DFT results

At the AM05 level, TaW [Pm-3m] shows a density of states within about 0.2 eV of the Fermi energy of 0.690 states/eV per atom and a mean magnitude of the group velocity on the Fermi surface of 7.079 10⁵ m/s.
According to PBEsol, Mg2CdZn3O6 [P3m1] has an average electron effective mass of 0.21 m₀.
At the AM05 level, AgAl3 [Cmmm] (same cell size and shape as CuAl3) (remark: doubtful) shows a mean magnitude of the group velocity on the Fermi surface of 9.961 10⁵ m/s.
At the PBE level, Pt3Zn3SnSb [Pmm2] (+0.75% biaxial strain parallel to (100)) shows a computed bandgap energy of 0.00 eV.
According to PBEsol, Pt2Ru3 [I4/mmm] (same cell size and shape as Pt2Ni3) has a density of states within about 0.2 eV of the Fermi energy of 1.036 states/eV per atom.
According to PBE, BAlSb2 [R3m] (under biaxial strain of +1% in the (0001) plane, other dimensions fixed) has a computed bandgap energy of 0.00 eV.
At the PBEsol level, zinc-blende SnC (under an applied pressure of 4 GPa) shows a computed minimum direct band gap of 0.765 eV.
At the PBEsol level, Hg2ZnTe3 [P3m1] shows a bulk elastic modulus of 44 GPa.